1 ML fcc-hollow H on Ru(0001) versus amorphous SiO2 terminated by 4.1 OH per nm², initial uptake of tetrakis(ethylmethylamido)hafnium with no inhibitor, precursor at 10 Pa by transition-state theory on optB88-vdW//r²SCAN+rVV10 (no better than guessing on published processes) (remark: r2SCAN+rVV10 missed its lab check on sticking probabilities; first steps on ideal surfaces, not a film's selectivity; one patch of a glass that a learned potential made; the limits are for a further step that takes 1 s or no time; the slab has a lower form; this approach missed its lab check on selectivity; uptake on H-covered Ru may be too high; uptake on SiO2 may be too high) → lower limit of log10 of the uptake rate on H-covered Ru over that on SiO2 (150 °C) -4.4, upper limit of log10 of the uptake rate on H-covered Ru over that on SiO2 (150 °C) 0.0